[r2SCAN] CsIr3Rb2S6 (Cm, monoclinic) (remark: without LO-TO splitting): highest-frequency Γ mode without LO–TO splitting = 364 1/cm